## 3-atom rhodium cluster on the α-cristobalite SiO2(101) surface functionalized with 4.9 Si-CH3 groups/nm², lowest-energy isomer identified, without surface reaction
PBEsol results
remark: the same calculation in r2SCAN+rVV10 missed its lab check; rests on an intact structure that is metastable against reacting with the surface
energy per atom relative to the bulk metal: 3.60 eV
per-atom atomization energy of the supported cluster, to free atoms and the bare surface: 3.07 eV

## a 5-atom Co cluster on bare Si(100), with buckled dimers (p(2×2)), lowest form found, unreacted with the surface
r2SCAN+rVV10 results
remark: this method missed its lab check; an atom lies within the surface; rests on an intact structure that is metastable against reacting with the surface; its magnetic state differs between methods; the reference is hcp Co, though this method puts fcc lower
energy per atom relative to the bulk metal: 0.69 eV

## Pd_6 on TiN(111):NH, with NH in all sites of the next N layer, lowest-energy isomer identified, without surface reaction
RPBE results
remark: the same calculation in r2SCAN+rVV10 missed its lab check; the program warned about an electronic state; this method wrongly makes the bulk metal magnetic; a cluster changed between flat and heaped in this method; an idealized termination; the flat form isn't level
energy per atom relative to the bulk metal: 1.39 eV

## a 4-atom Mo cluster on a free monolayer of MoS2, with one top S in 16 missing, lowest form found, unreacted with the surface
rev-vdW-DF2 results
remark: the same calculation in r2SCAN+rVV10 missed its lab check; rests on an intact structure that is metastable against reacting with the surface
energy per atom relative to the bulk metal: 2.25 eV
per-atom atomization energy of the supported cluster, to free atoms and the bare surface: 4.51 eV